Calculated properties

amorphous Ga-Zn oxide (Ga:Zn = 5:1), O atom (bonded to 3 Ga; 2.73 Å from the defect) at an O vacancy with one H 2.1 Å away (charge -1; as H on metal; the missing O was bonded to 3 Ga; the metals nearest to the vacant site are Ga at 1.5 Å, Ga at 1.6 Å, Ga at 2.1 Å, Ga at 3.2 Å and Zn at 3.3 Å)
functional: LAK on r2SCAN geometries
remark: such values missed their lab check; a learned potential made the glass; metals trap two of the electrons; the sign means little, as η is near 1
¹⁷O QCC (C_Q): 5.08 MHz

amorphous multicomponent oxide with In, Ga and Zn cations in a mole ratio of 10:1:1, O atom (bonded to 3 In at 2.07 to 2.10 Å), defect-free, quenched sample 5
functional: HSE06 on r2SCAN geometries
remark: such values missed their lab check; a learned potential made the glass
¹⁷O QCC (C_Q): 5.88 MHz

amorphous InZnO_x (In/Zn = 2/1), O atom (bonded to 3 In and 1 Zn; 3.17 Å from the defect) at an O vacancy holding one H (charge +1; as H on metal; the missing O was bonded to 3 In; nearest metals In at 2.0 Å, In at 2.3 Å, In at 2.4 Å, In at 3.1 Å and In at 3.2 Å)
functional: r²SCAN
remark: such values missed their lab check; a learned potential made the glass; the structure isn't a minimum in HSE06
¹⁷O QCC (C_Q): -2.17 MHz
asymmetry parameter of the nuclear quadrupole interaction: 0.41

amorphous Ga-Zn oxide (Ga:Zn = 1:5), O atom (bonded to 1 Ga and 3 Zn; 3.15 Å from the defect) at an O vacancy holding two H (charge +2; as one H on metal and a hydroxyl; the missing O was bonded to 1 Ga and 3 Zn; nearest metals Ga at 1.7 Å, Zn at 2.1 Å, Zn at 2.1 Å, Zn at 2.3 Å and Zn at 3.4 Å)
functional: LAK on r2SCAN geometries
remark: such values missed their lab check; a learned potential made the glass
¹⁷O QCC (C_Q): 2.90 MHz

amorphous InGaO_x (In/Ga = 1/2), O atom (bonded to 3 Ga; 2.95 Å from the defect) at interstitial H (charge -1; as a hydroxyl; nearest metals Ga at 2.3 Å, Ga at 2.5 Å, Ga at 2.5 Å, Ga at 2.6 Å and In at 3.0 Å)
functional: LAK on r2SCAN geometries
remark: such values missed their lab check; a learned potential made the glass; metals trap two of the electrons, and in HSE06 such forms are almost never as stable as charge +1; includes a lasting rearrangement of the glass
¹⁷O QCC (C_Q): 3.32 MHz

amorphous GaZnO_x (Ga/Zn = 2/1), O atom (bonded to 2 Ga and 1 Zn; 2.76 Å from the defect) (the higher in coupling of 2 such) at an O vacancy with one H 3.6 Å away (charge -1; as H on metal; the missing O was bonded to 2 Ga and 1 Zn; the metals nearest to the vacant site are Ga at 1.5 Å, Ga at 1.6 Å, Zn at 2.1 Å, Ga at 3.2 Å and Ga at 3.2 Å)
functional: LAK on r2SCAN geometries
remark: such values missed their lab check; a learned potential made the glass; metals trap two of the electrons; includes a lasting rearrangement of the glass
¹⁷O QCC (C_Q): 5.54 MHz

amorphous In-Ga-Zn oxide (In:Ga:Zn = 2:1:2), O atom (bonded to 2 In and 2 Zn; to 2 In and 1 Zn without the defect; 3.36 Å from the defect) at interstitial H (charge -1; as a hydroxyl; nearest metals In at 2.7 Å, Zn at 2.7 Å, Zn at 2.7 Å, Ga at 2.9 Å and Zn at 3.0 Å)
functional: HSE06 on r2SCAN geometries
remark: such values missed their lab check; a learned potential made the glass; metals trap two of the electrons, and in HSE06 such forms are almost never as stable as charge +1; includes a lasting rearrangement of the glass
¹⁷O QCC (C_Q): 3.10 MHz

amorphous Ga2O3 (a-Ga2O3), O atom (bonded to 3 Ga; 2.51 Å from the defect) at an O vacancy with one H 3.0 Å away (charge -1; as H on metal; the missing O was bonded to 3 Ga; the metals nearest to the vacant site are Ga at 1.0 Å, Ga at 1.8 Å, Ga at 2.5 Å, Ga at 3.0 Å and Ga at 3.2 Å)
functional: HSE06 on r2SCAN geometries
remark: such values missed their lab check; a learned potential made the glass; metals trap two of the electrons; includes a lasting rearrangement of the glass
¹⁷O QCC (C_Q): 6.40 MHz

a-InGaZnO4 model prepared by cooling at 3 K/ps, O atom (bonded to 2 In and 1 Zn; 1.54 Å from the defect) at interstitial H (charge +1; as a hydroxyl; nearest metals Ga at 2.2 Å, Zn at 2.4 Å, Zn at 2.4 Å, Zn at 2.5 Å and In at 2.7 Å)
functional: r²SCAN
remark: such values missed their lab check; a learned potential made the glass
¹⁷O QCC (C_Q): 4.06 MHz
asymmetry parameter of the nuclear quadrupole interaction: 0.79

amorphous multicomponent oxide with In, Ga and Zn cations in a mole ratio of 1:3:6, O atom (bonded to 3 Zn; 3.79 Å from the defect) at interstitial H (charge +1; as a hydroxyl; nearest metals Zn at 2.2 Å, Zn at 2.4 Å, Ga at 2.4 Å, In at 2.7 Å and Zn at 2.8 Å)
functional: LAK on r2SCAN geometries
remark: such values missed their lab check; a learned potential made the glass
¹⁷O QCC (C_Q): 1.83 MHz

amorphous multicomponent oxide with In, Ga and Zn cations in a mole ratio of 2:1:3, O atom (neighbours Zn at 1.94 Å (which has 5 O), Zn at 2.01 Å (4 O), In at 2.21 Å (6 O), In at 2.21 Å (5 O); 3.73 Å from the defect) at an O vacancy (charge 0; the missing O was bonded to 1 Ga and 3 Zn; nearest metals Ga at 1.6 Å, Zn at 1.7 Å, Zn at 1.9 Å, Zn at 2.4 Å and Zn at 3.4 Å)
functional: LAK on r2SCAN geometries
remark: such values missed their lab check; a learned potential made the glass; the sign means little, as η is near 1
¹⁷O QCC (C_Q): 1.95 MHz
asymmetry parameter of the nuclear quadrupole interaction: 0.91

amorphous In-Ga oxide (In:Ga = 1:5), O atom (neighbours Ga at 1.95 Å (which has 3 O), Ga at 2.00 Å (5 O), In at 2.10 Å (3 O), In at 2.58 Å (5 O); 2.59 Å from the defect) at an O vacancy holding one H (charge -1; as H on metal; the missing O was bonded to 1 In and 2 Ga; nearest metals In at 1.8 Å, Ga at 2.0 Å, Ga at 2.2 Å, Ga at 3.3 Å and Ga at 3.5 Å)
functional: HSE06 on r2SCAN geometries
remark: such values missed their lab check; a learned potential made the glass; metals trap two of the electrons, and in HSE06 such forms are almost never as stable as charge +1
¹⁷O QCC (C_Q): 4.59 MHz
asymmetry parameter of the nuclear quadrupole interaction: 0.41